Simulation summary

crystal & symmetry & case & theory & remark & result \\
\hline
magnesium vanadium oxide (MgVO3) & Cmcm, #63 & -1% uniaxial deformation along [001] & PET-OMat-S+D3(BJ) (machine-learned potential) & - & lowest Γ-point phonon frequency excluding acoustic modes (imaginary reported as negative) 83.15 cm^-1 \\
Mg2Zn3Se5 & R3m & - & PET-MAD-S 1.6 (machine-learned potential) & - & lowest Γ-point phonon frequency excluding acoustic modes (imaginary reported as negative) 35.60 cm^-1; directionally averaged lattice thermal conductivity κL at 300 K 13.50 W m⁻¹ K⁻¹; lattice contribution to the thermal conductivity normal to the c axis at 300 K 15.24 W m⁻¹ K⁻¹; c-axis κ_lat at 300 K 10.02 W m⁻¹ K⁻¹; mean phonon thermal conductivity κph at 300 K, excluding phonon-isotope scattering 14.39 W m⁻¹ K⁻¹ \\
Ti2MoSb & P4/mmm & - & MACE-MPA-0 (machine-learned potential) & - & lowest Γ-point phonon frequency excluding acoustic modes (imaginary reported as negative) 97.68 cm^-1 \\
A15 V3Sn & - & - & GAM & - & lowest Γ-point phonon frequency excluding acoustic modes (imaginary reported as negative) 115.2 cm^-1 \\
zirconium titanium niobium nitride (ZrTiNbN3) & P3m1, #156 & - & r2SCAN meta-GGA & - & lowest Γ-point phonon frequency excluding acoustic modes (imaginary reported as negative) 145.5 cm^-1 \\
Cu-Al compound CuAl & Pm-3m, #221 & biaxially strained by +1.6% in the (001) plane & HSE06 hybrid DFT & - & lowest Γ-point phonon frequency excluding acoustic modes (imaginary reported as negative) 238.2 cm^-1 \\
Ir-Cu compound IrCu2 & Immm, #71 & - & DFT (PBEsol) & - & lowest Γ-point phonon frequency excluding acoustic modes (imaginary reported as negative) 134.3 cm^-1; e-ph coupling constant 0.285; mean free path of electrons at 300 K 12.02 nm \\
B2 MnPd & - & biaxially strained by -2% in the (110) plane & r2SCAN meta-GGA & not the ground state & lowest Γ-point phonon frequency excluding acoustic modes (imaginary reported as negative) 194.6 cm^-1 \\
Zn2Sc3InO8 & R-3m & - & DFT (PBEsol) & - & lowest Γ-point phonon frequency excluding acoustic modes (imaginary reported as negative) 90.66 cm^-1; relative permittivity εr (electronic contribution, averaged over directions) 4.540; static refractive index n(0) averaged over directions 2.131; optical anisotropy Δn (ne − no) -0.010 \\
YAlF6 & Fm-3m & +1.5% biaxial strain in the (001) plane & BLYP & - & lowest Γ-point phonon frequency excluding acoustic modes (imaginary reported as negative) 58.82 cm^-1; relative permittivity εr (electronic contribution, averaged over directions) 1.926; static refractive index n(0) averaged over directions 1.388; optical anisotropy Δn (ne − no) -0.003 \\
rock-salt HfN & Fm-3m, #225 & +5.4% shear, axes [110] and [001] & optB88-vdW & - & lowest Γ-point phonon frequency excluding acoustic modes (imaginary reported as negative) 480.7 cm^-1 \\
Hg2Cd2Se3Te & P-4m2, #115 & - & DFT-LDA & - & lowest Γ-point phonon frequency excluding acoustic modes (imaginary reported as negative) 19.29 cm^-1 \\
scandium hafnium nitride (ScHfN2) & P63/mmc, #194 & - & HISS & - & lowest Γ-point phonon frequency excluding acoustic modes (imaginary reported as negative) 80.89 cm^-1 \\
silver tin antimonide (Ag4SnSb) & P4/mmm, #123 & - & DFT (PBEsol) & - & lowest Γ-point phonon frequency excluding acoustic modes (imaginary reported as negative) 47.94 cm^-1 \\
Mn-Fe-Ni compound Mn2FeNi & Pmm2, #25 & at 6 GPa & HSE06 hybrid DFT & - & lowest Γ-point phonon frequency excluding acoustic modes (imaginary reported as negative) 151.4 cm^-1 \\
vanadium boride (V3B4) & Immm, #71 & -1% uniaxial deformation along [100] & PET-OMat-S (machine-learned potential) & - & lowest Γ-point phonon frequency excluding acoustic modes (imaginary reported as negative) 248.1 cm^-1 \\
Ag2BaGeCl6 & R3, #146 & - & DFT (PBEsol) & - & lowest Γ-point phonon frequency excluding acoustic modes (imaginary reported as negative) 39.68 cm^-1; relative permittivity εr (electronic contribution, averaged over directions) 4.160; static refractive index n(0) averaged over directions 2.040; optical anisotropy Δn (ne − no) -0.032 \\
Ag-Sn compound Ag2Sn3 & P-3m1, #164 & - & HSE06 hybrid DFT & - & lowest Γ-point phonon frequency excluding acoustic modes (imaginary reported as negative) 47.10 cm^-1 \\
Cr-Cu compound CrCu8 & I4/mmm, #139 & - & r2SCAN meta-GGA & - & lowest Γ-point phonon frequency excluding acoustic modes (imaginary reported as negative) 131.2 cm^-1 \\
MgNiO2 & I41/amd & +2% biaxial strain in the (001) plane, other dimensions held & HSE06 hybrid DFT & not the ground state & lowest Γ-point phonon frequency excluding acoustic modes (imaginary reported as negative) 192.8 cm^-1 \\
full-Heusler Fe2GaV & - & biaxially strained by -0.75% in the (001) plane & DFT (PBEsol) & - & lowest Γ-point phonon frequency excluding acoustic modes (imaginary reported as negative) 214.1 cm^-1 \\
Ca4Pd4ZnCd & C2/m & - & DFT (PBEsol) & - & lowest Γ-point phonon frequency excluding acoustic modes (imaginary reported as negative) 62.29 cm^-1 \\
Ni-Sn-Pb compound Ni3Sn2Pb & R32, #155 & - & PET-OMat-S (machine-learned potential) & - & lowest Γ-point phonon frequency excluding acoustic modes (imaginary reported as negative) 69.25 cm^-1 \\
Cd4ZnSe2Te3 & R3m, #160 & at the lattice parameters of Hg4ZnSe2Te3 & DFT (PBEsol) & - & lowest Γ-point phonon frequency excluding acoustic modes (imaginary reported as negative) 22.18 cm^-1 \\
MgPt2Si2 & C2/m & - & HSE12 & - & lowest Γ-point phonon frequency excluding acoustic modes (imaginary reported as negative) 104.5 cm^-1 \\
KAgF2 & R-3m & - & r2SCAN meta-GGA & - & lowest Γ-point phonon frequency excluding acoustic modes (imaginary reported as negative) 85.82 cm^-1; relative permittivity εr (electronic contribution, averaged over directions) 2.470; static refractive index n(0) averaged over directions 1.572; optical anisotropy Δn (ne − no) -0.068 \\
BaInAl & I4/mmm & - & PET-OMAD-S (machine-learned potential) & - & lowest Γ-point phonon frequency excluding acoustic modes (imaginary reported as negative) 60.78 cm^-1 \\
PtAlSi & F-43m & - & HSE06 hybrid DFT & - & lowest Γ-point phonon frequency excluding acoustic modes (imaginary reported as negative) 246.0 cm^-1 \\
GaCl2I & C2/m, #12 & - & optPBE-vdW & - & lowest Γ-point phonon frequency excluding acoustic modes (imaginary reported as negative) 26.24 cm^-1 \\
Hf2ZrRh & P4/mmm & - & DFT (PBEsol) & - & lowest Γ-point phonon frequency excluding acoustic modes (imaginary reported as negative) 82.94 cm^-1; phonon-limited basal-plane resistivity at 300 K 37.64 micro-ohm cm; c-axis ρe-ph at 300 K 48.32 micro-ohm cm; mean free path of electrons at 300 K 3.094 nm \\
calcium magnesium bismuth bromide (CaMgBiBr) & R-3m, #166 & - & r²SCAN+D3(BJ) & - & lowest Γ-point phonon frequency excluding acoustic modes (imaginary reported as negative) 45.15 cm^-1 \\
K2BeGeTe4 & I-4, #82 & biaxially strained by +3% in the (001) plane & DFT (PBEsol) & - & lowest Γ-point phonon frequency excluding acoustic modes (imaginary reported as negative) 39.81 cm^-1; relative permittivity εr (electronic contribution, averaged over directions) 8.287; static refractive index n(0) averaged over directions 2.879 \\